Simulation summary

Calculations on BaTi5O11 (P21/c) with HSEsol (remark: of the electrons alone, at long wavelengths) yield an optical index n of 2.22 and a birefringence of 0.0619.